divanadium hydride [I4₁/amd], -1% biaxial strain in the (001) plane by DFT-r2SCAN -> cell volume per atom 9.4 Å³ per atom
WZ indium arsenide, at 1 GPa by DFT-PBE -> lattice parameter a 4.339 Å, c-axis length 7.130 Å, mass density 5.421 g/cm^3, mean nearest-neighbour distance 2.660 Å, minimum first-shell distance around As 2.660 Å, d_max from As to its first coordination shell 2.669 Å [experiment: InAs (cubic, F-43m) at ambient pressure: density = 5.67 g/cm³ (298 K); InAs (wurtzite, P63mc) at ambient pressure: a = 4.274 Å]